DFT results

Q: What does rev-vdW-DF2 give for atomic H adsorbed on Ir(211) precovered with 9.1 H per nm² (1.09 nm² cell)?
A: The nearest surface Ir distance from adsorbate H is 1.80 Å.